Calculated properties

r²SCAN+rVV10 run on W_5 on α-cristobalite SiO2(101) with 4.9 Cl/nm², putative global minimum, unreacted with the surface (remark: this method missed its lab check; may include a change of the surface itself; rests on an intact structure that is metastable against reacting with the surface) finished: reaction energy for cluster(N) → cluster(N−1) + isolated adatom, all adsorbed = 5.12 eV